Simulation summary

rev-vdW-DF2 predicts that Ru(acac)(CO)2 adsorbed on Al/Ru-terminated RuAl(110) (acac: acetylacetonate) has a shortest bond from adsorbate Ru to surface Al of 2.37 Å, a shortest bond from adsorbate Ru to surface Ru of 2.69 Å, a shortest bond from adsorbate C to surface Ru of 1.98 Å, a shortest bond from adsorbate O to surface Ru of 2.25 Å, a longest C-C bond length within the adsorbate of 1.52 Å and a longest Ru-O bond length within the adsorbate of 2.23 Å.